Computed values

Formula	Symmetry	Method	Magnetization M [μB/atom]
P	C2/m	HSE06+D3	0.0
CrNbSi	P-62m	DFT (r2SCAN)	0.7